At the DFT (r2SCAN) level, I₂O₅ (011) (space group P2₁/c) shows a surface energy of 0.3 J/m2. According to DFT (r2SCAN), Ba₂SrWO₆ (100) (space group Fm-3m) (remark: perhaps lowered by a distortion) has a surface energy of 0.9 J/m2. According to DFT (r2SCAN), Rb₆Ba₂CaI₁₂ (3-1-21) (space group R-3) has a surface energy of 0.1 J/m2. At the r2SCAN+rVV10 level, Bi₂Mg₈Te₅ (11-2) (space group C2) shows a surface energy of 0.5 J/m2. At the DFT (r2SCAN) level, TiMnSi (210) (space group Pnma) shows a surface energy of 1.9 J/m2. According to r2SCAN+rVV10, Cs₂FeVS₄ (102) (space group F222) (remark: perhaps lowered by a distortion) has a surface energy of 0.2 J/m2. At the DFT (r2SCAN) level, Cs₄SiTe₄ (110) (space group P-43m) shows a surface energy of 0.1 J/m2. According to DFT (r2SCAN), VCo₃Pd₂ (10-10) (space group P-62m) has a surface energy of 1.9 J/m2. At the DFT (r2SCAN) level, MgAlVO₄ (121) (space group Imma) (remark: may be polar) shows a surface energy of 1.7 J/m2. At the DFT (r2SCAN) level, SmGdCrNiSi₄ (112) (space group Pmmn) shows a surface energy of 1.5 J/m2. At the DFT (r2SCAN) level, FeCoAl₂ (102) (space group P4/mmm) shows a surface energy of 2.2 J/m2.